Computed values

crystal & case & method & DOS within ~0.2 eV of E$_{F}$ [states/eV per atom] \\
\hline
bcc wolfram & (111) surface, film thickness 5.5 Å & GGA-PBEsol & 0.851 \\